Calculated properties

| Formula | Case | Method | Remark | Result |
|---|---|---|---|---|
| an isolated pair of neutral P and Co atoms | lowest electronic state found, the interaction energy over the bare nuclei's repulsion | scalar-relativistic r²SCAN | not checked against measurements | screening function (0.5 Å apart) 0.0682; screening function (0.6 Å apart) 0.0473; screening function (0.7 Å apart) 0.0323 |
| free pair of neutral gallium atoms | screened-to-unscreened ratio of the internuclear potential, for the lowest state found | scalar-relativistic r²SCAN | not checked against measurements | screening function (0.6 Å apart) 0.0362; screening function (0.7 Å apart) 0.0244; screening function (0.8 Å apart) 0.0168; screening function (0.9 Å apart) 0.0111; screening function (1 Å apart) 0.00736; screening function (1.1 Å apart) 0.00495 |
| lithium–beryllium neutral-atom pair in isolation | screened-to-unscreened ratio of the internuclear potential, for the lowest state found | scalar-relativistic r²SCAN | not checked against measurements | screening function (0.6 Å apart) 0.116; screening function (0.7 Å apart) 0.0872; screening function (0.8 Å apart) 0.0689; screening function (0.9 Å apart) 0.0570; screening function (1 Å apart) 0.0489; screening function (1.1 Å apart) 0.0426 |
| magnesium–strontium neutral-atom pair in isolation | screened-to-unscreened ratio of the internuclear potential, for the lowest state found | scalar-relativistic r²SCAN | not checked against measurements | screening function (0.2 Å apart) 0.264; screening function (0.25 Å apart) 0.206; screening function (0.3 Å apart) 0.161; screening function (0.35 Å apart) 0.128; screening function (0.4 Å apart) 0.105; screening function (0.45 Å apart) 0.0870 |